Calculations on Bi substituting for Sb (next to 2 Sb and 4 Sn) in SnSb3 (Pmm2) (1 in 24) with AM05 (remark: doubtful: the cells may differ in a second way, such as a distortion that only some of them made, so their differences needn't come from the stated change) yield a density of states within about 0.4 eV of the Fermi energy of 0.476 states/eV per atom.

With N12, we obtain for Ru$_3$OsP$_2$O$_{10}$ (C2/m) a density of states within about 0.4 eV of the Fermi energy of 0.216 states/eV per atom.

With DFT-r2SCAN, we obtain for the (010) surface of InGa2PSb2 (Cm) (6.4 Å film) a γ$_{surf}$ of 0.56 J m⁻².

With DFT (LDA), we obtain for Te$_\text{P}$ (site 2 of 2) in Ga$_4$NP$_2$As (Cm) (1 out of 8) (remark: doubtful: it includes the strain energy of another functional's geometry) a ΔE$_{sub}$ of 1.07 eV.

Calculations on a (100) thin film of Co$_2$Pd$_2$Ni$_5$ (approximately 10 Å thick, indexed in the ordered unit cell, with Mn on the outermost Co sites) with WC yield a total magnetic moment per atom of 1.09 Bohr magnetons per atom.

With r2SCAN+D3(BJ), we obtain for the (100) surface of Cs2IrFCl5 (I4mm) (10.7 Å film) an ionisation energy of 6.15 eV.

Calculations on Fe$_\text{Mn}$ in ScHfMn$_4$ (F$\bar{4}$3m) (1 out of 16) with DFT-PBEsol (remark: doubtful: the average over energy may be far from the value at the Fermi level itself, and can even change the other way) yield a spin polarization near the Fermi level of 23.22 %.

Calculations on the (11$\bar{2}$0) Zr$_2$GaC surface (R$\bar{3}$m) (9.9 Å thick film) with DFT (LDA) yield an electron work function of 3.46 eV.

Calculations on ZnIr$_2$Se$_4$ (I4$_1$/amd) with r2SCANh yield a calculated largest energy gap near the Fermi level of 1.518 eV and a calculated ε(lowest unoccupied) − ε(highest occupied) of 1.518 eV.

With DFT-PBEsol, we obtain for the (100) surface of UCu2Ge2 (I4/mmm) (4.0 Å film) a mean nearest-neighbour distance of 2.493 Å, a film thickness (nucleus to nucleus) of 2.467 Å and a minimum nearest-neighbour distance of 2.376 Å.

Calculations on YInAlN$_3$ (P2$_1$) with r2SCAN+rVV10 yield a calculated largest energy gap near the Fermi level of 2.416 eV and a calculated ε(lowest unoccupied) − ε(highest occupied) of 2.416 eV.

With MACE-MPA-0 (machine-learned potential), we obtain for Sn4Bi2P (R-3m) a G$_{Hill}$ of 11.52 GPa, an E$_{Hill}$ of 31.11 GPa, a single-crystal elastic constant C11 of 50.20 GPa, a single-crystal elastic constant C12 of 22.40 GPa, a single-crystal elastic constant C13 of 31.22 GPa and a single-crystal elastic constant C33 of 40.62 GPa.

With DFT-HSE06, we obtain for Ga$_\text{In}$ in Sc$_2$InN$_3$ (P2/m) (1 out of 4) (remark: doubtful: it includes the strain energy of another functional's geometry) a ΔE$_{sub}$ of -0.51 eV.

With DFT-HSE06, we obtain for the (001) cadmium selenide surface (P4$_2$/mnm) (4.3 Å thick film) an EA of 3.35 eV. In the lab, CdSe (wurtzite, P63mc) shows an electron affinity of 4.95 eV (300 K).

Calculations on La$_2$Rh$_4$AlGe$_3$ (P$\bar{4}$m2) with DFT-HSE06 yield a density of states within about 0.4 eV of the Fermi energy of 0.509 states/eV per atom.

With DFT-HSE06, we obtain for neutral Zn$_\text{S}$ in Cd$_3$ZnSTe$_3$ (Amm2) (periodic cell with 32 atoms) a calculated largest energy gap near the Fermi level of 0.852 eV and a calculated ε(lowest unoccupied) − ε(highest occupied) of 0.852 eV.